At the DFT-LDA level, Sc2InGaO6 (P-3m1) shows an energy of formation of -2.82 eV/atom.